At the DD-PBE0 on HSE06 geometries level, Li on Al's site in wurtzite AlN [P63mc] (charge -1, spin 1/2, about C3v symmetry, nucleus: Al with 4 N at 1.87 to 1.91 Å, 1.89 Å from the atom with the most spin, mean of 3 alike) (remark: the isotropic part lacks core polarization) shows an a_iso(²⁷Al) of -26.6 MHz and a b(²⁷Al) = (A_∥ − A_iso)/2 of 1.01 MHz.